compound & space group & theory & result \\
\hline
In5P2As2Sb & Cm & r²SCAN & calculated lowest direct bandgap 0.160 eV \\
CuRh$_2$Si$_2$ & No. 127 & PBEsol & bulk elastic modulus 218 GPa \\